DFT results

| Compound | Space group | Functional | Result |
|---|---|---|---|
| Sr<sub>2</sub>CdP<sub>2</sub> | Cmc2<sub>1</sub> | r²SCAN+rVV10 | mean atomic volume 27 Å³/atom |
| NbNi<sub>4</sub>Au | F-43m | the Boltzmann equation for a metal (r²SCAN, scaled by Ziman's formula, with PBEsol's spin-orbit correction) | phonon-limited electrical resistivity at 77 K from the Ziman formula 5.42 μΩ·cm |
| half-Heusler ThNiSn | - | phonons at Γ and the response to a field (r²SCAN+rVV10) | DC dielectric constant specified in the AMSET settings 30.5; polar phonon effective energy ħω_eff 20 meV |
| InGeTe<sub>3</sub> | R-3 | r²SCAN+rVV10 | calculated minimum direct band gap 0.98 eV |